DFT results

crystal, symmetry, functional, result
InSbSe, "Pm, monoclinic", rev-vdW-DF2, exfoliation energy 16.6 meV/Å²
orthorhombic NiTa2Se5, -, r2SCAN+rVV10, exfoliation energy 20.3 meV/Å²; exfoliation energy without the dispersion term 4.21 meV/Å²
CrTe3, "P21/c, monoclinic", r2SCAN+rVV10, exfoliation energy 19.9 meV/Å²
beta-GaS, -, r2SCAN+rVV10, exfoliation energy 15.5 meV/Å²; exfoliation energy without the dispersion term 2.5 meV/Å²
TaHfSe, "P4/nmm, tetragonal", r2SCAN+D4, exfoliation energy 23.7 meV/Å²; exfoliation energy without the dispersion term 9.36 meV/Å²
BaC2O2N4·3H2O, "P21/c, monoclinic", r2SCAN+rVV10, exfoliation energy 33.9 meV/Å²
V2PdSe6, "C2/m, monoclinic", r2SCAN+rVV10, exfoliation energy 25.07 meV/Å²
MgSb2Te4, "R-3m, rhombohedral", r2SCAN+rVV10, exfoliation energy 19.2 meV/Å²
HfTeSe, P3m1, optB86b-vdW, exfoliation energy 23.6 meV/Å²
BiSbTeSe2, R3m, r2SCAN+rVV10, exfoliation energy 20.5 meV/Å²; depth of a free layer's highest filled level below the vacuum's 5.609 eV; net moment of a free layer 0 μB per nm²; calculated excess of a free layer's least direct gap over its band gap 0.28 eV; calculated excess of a free layer's band gap over the crystal's 0.47 eV
V2P4S13, "P-1, triclinic", r2SCAN+rVV10, exfoliation energy 11.9 meV/Å²
Ge2Te3, "R-3m, rhombohedral", r2SCAN+D4, exfoliation energy 20.1 meV/Å²; exfoliation energy without the dispersion term 6.4 meV/Å²
Gd2SBr2, "R-3m, rhombohedral", r2SCAN+rVV10, exfoliation energy 14.5 meV/Å²
1T-CrTe2, P-3m1, r2SCAN+rVV10, exfoliation energy 27.5 meV/Å²; exfoliation energy without the dispersion term 11.42 meV/Å²
TiVSe4, P2/m, r2SCAN+rVV10, exfoliation energy 22.5 meV/Å²; exfoliation energy without the dispersion term 5.21 meV/Å²
MnCaI4, "C2/m, monoclinic", r2SCAN+rVV10, exfoliation energy 11.5 meV/Å²
RhNdCl, "R-3m, rhombohedral", rev-vdW-DF2, exfoliation energy 13.8 meV/Å²
1T-TiSe2, P-3m1, r2SCAN+rVV10, exfoliation energy 21.77 meV/Å²; exfoliation energy without the dispersion term 5.3 meV/Å²
WNbS4, "Pmmn, orthorhombic", r2SCAN+rVV10, exfoliation energy 24.6 meV/Å²; exfoliation energy without the dispersion term 5.29 meV/Å²
VSe5, "Cmcm, orthorhombic", r2SCAN+rVV10, exfoliation energy 17.39 meV/Å²
SiS, "Cmc21, orthorhombic", r2SCAN+D4, exfoliation energy 13.2 meV/Å²
GdHI2, "P63/mmc, hexagonal", r2SCAN+rVV10, exfoliation energy 14.8 meV/Å²
MnGe2Se4, R-3m, r2SCAN+rVV10, exfoliation energy 21.1 meV/Å²
NiV2S4, P-3m1, r2SCAN+rVV10, exfoliation energy 27.1 meV/Å²
Pt2MnSe6, "C2/m, monoclinic", r2SCAN+rVV10, exfoliation energy 20.8 meV/Å²; exfoliation energy without the dispersion term 4.01 meV/Å²
YGeTe3, "P21/m, monoclinic", r2SCAN+rVV10, exfoliation energy 21.2 meV/Å²; exfoliation energy without the dispersion term 5.61 meV/Å²
trigonal Mo2HfO8, "P-31c, trigonal", r2SCAN+rVV10, exfoliation energy 31.7 meV/Å²